Simulation summary

- the gas-phase reaction Ge(OMe)4 + H2O → Ge(OH)(OMe)3 + MeOH: CCSD(T)//PBE0-D3(BJ) (remark: not checked against measurements) reaction enthalpy at 298 K 3.9 kJ/mol
- perovskite SrTiO3 with 1 Ti replaced by Zr in a supercell of 4 formula units, (001) film clamped to the lattice of SrVO3, space group P4: r²SCAN+rVV10 (remark: not checked against measurements; for one orientation of the dopants) effective coordination number of Zr 5.9, largest displacement of Zr from its ideal site 0.05 Å, mean bond length of Ti 1.922 Å, shortest bond of Ti 1.840 Å, effective coordination number of Ti 5.6, largest displacement of Ti from its ideal site 0.19 Å
- the reaction C6H6* → cyclo[CCHCHCHCHCH]* + H* on Al-terminated Al3Ti(110): r²SCAN+rVV10//rev-vdW-DF2 (remark: the same calculation in rev-vdW-DF2 missed its lab check) activation barrier from the adsorbed reactant 1.45 eV, energy of the transition state relative to the gas-phase reactant 0.93 eV
- gas-phase reaction GeMe3(SiH3) → GeMe3 + SiH3: a collision-limit estimate on r²SCAN-D4//PBE0-D3(BJ) (remark: not checked against measurements) log10 of an upper bound on the high-pressure rate constant in s⁻¹ (200 °C) -13.3, log10 of an upper bound on the high-pressure rate constant in s⁻¹ (300 °C) -7.8, log10 of an upper bound on the high-pressure rate constant in s⁻¹ (400 °C) -3.9
- amorphous In-Ga-Zn oxide (In:Ga:Zn = 5:1:3), O atom (bonded to 4 In; to 3 In and 1 Zn without the defect; 3.42 Å from the defect) at interstitial H (charge -1; as a hydroxyl; nearest metals Ga at 2.4 Å, In at 2.4 Å, In at 2.7 Å, Ga at 2.9 Å and In at 2.9 Å): r²SCAN (remark: not checked against measurements; a learned potential made the glass; the structure isn't a minimum in HSE06; metals trap two of the electrons, and in HSE06 such forms are almost never as stable as charge +1; includes a lasting rearrangement of the glass; without the cell's charged background, about 0.2 eV higher per unit of positive charge; with the core hole its sign may differ) initial-state O 1s binding-energy shift (relative to its element's mean in the defect-free film) 0.00 eV, initial-state O 1s binding-energy shift (relative to the same atom without the defect) -0.09 eV
- amorphous InGaZnO4 of low density (4.75 g/cm³), Ga atom (bonded to 4 O; 3.87 Å from the defect) at interstitial H (charge -1; as H on metal; nearest metals Ga at 1.7 Å, Zn at 1.7 Å, Zn at 3.4 Å, In at 3.6 Å and Zn at 3.6 Å): r²SCAN (remark: such values missed their lab check; a learned potential made the glass; usually not the lowest form at this charge) quadrupole coupling C_Q of ⁷¹Ga 28.4 MHz, field-gradient asymmetry η 0.73
- hydrogenated amorphous carbon (a-C:H) with 36% H (modelled as C96H54), one CH4 molecule: r²SCAN on r²SCAN+rVV10 geometries (remark: not checked against measurements; the glass is a bond-switching model) solution energy at the lowest site (from the free gas, negative if bound, median over 5 cells) 0.00 eV
- rhodium monovacancy on the mixed aluminum–rhodium termination of CsCl-type RhAl(211), ideal cut: GGA-PBEsol (remark: not checked against measurements; this ideal face wouldn't be stable in equilibrium) effective formation energy (against the bulk, stoichiometric crystal at 300 °C) -0.02 eV
- B19 MoIr (Pmma), averaged over orientations, single crystal with fully diffuse surfaces: r²SCAN + a Boltzmann size-effect model (remark: not checked against measurements; its bulk resistivity comes from a calculation that missed its lab check; the phonons aren't converged) thin-film resistivity at 295 K (5 nm thick) 18.6 μΩ cm, thin-film resistivity at 295 K (10 nm thick) 14.9 μΩ cm, thin-film resistivity at 295 K (20 nm thick) 13.0 μΩ cm, thin-film resistivity at 295 K (50 nm thick) 11.9 μΩ cm
- SiH3* on Ru(10-11), 0.93 nm² cell: r²SCAN+rVV10//rev-vdW-DF2 (remark: at best metastable in rev-vdW-DF2) mean formation energy per adsorbate (1.1 per nm², against SiH4(g) and H2(g)) -2.95 eV, mean formation energy per adsorbate (2.2 per nm², against SiH4(g) and H2(g)) -2.89 eV, mean formation energy per adsorbate (3.2 per nm², against SiH4(g) and H2(g)) -2.84 eV, mean formation energy per adsorbate (4.3 per nm², against SiH4(g) and H2(g)) -2.78 eV, mean formation energy per adsorbate (5.4 per nm², against SiH4(g) and H2(g)) -2.56 eV, mean formation energy per adsorbate (6.5 per nm², against SiH4(g) and H2(g)) -2.01 eV
- amorphous SiO2 with 4.1 OH per nm², reaction O-H* + AlCl3 → O-AlCl2* + HCl at a full inhibitor layer of (dimethylamino)trimethylsilane (bound by SiMe3(NMe2) + H* → SiC3H9* + C2H7N; 2.8 per nm²), 1.45 nm² cell, gas at 10 Pa: transition-state theory on optB88-vdW//r²SCAN+rVV10 (remark: not checked against measurements; one patch of a glass that a learned potential made; the slab has a lower form; with estimated vibrations) log10 of the rate constant of the reaction from the adsorbed state in s⁻¹ (250 °C) 0.9
- gas-phase dissociation MoCl5(SMe) → MoCl4(SMe) + Cl: ωB97M-V//ωB97X-D3(BJ) (remark: not checked against measurements; spin-contaminated) bond dissociation energy at 0 K 1.10 eV